{"formula": "a-InGaZnO4 (cooling rate 270 K/ps)", "case": "Ga atom (bonded to 4 O; 3.47 Å from the defect) at interstitial H (charge +1; as a hydroxyl; nearest metals Ga at 2.6 Å, Zn at 2.7 Å, In at 2.7 Å, In at 3.0 Å and In at 3.0 Å)", "xc": "LAK on r2SCAN geometries", "remark": "such values missed their lab check; a learned potential made the glass; includes a lasting rearrangement of the glass", "quadrupole coupling C_Q of ⁷¹Ga [MHz]": 9.4}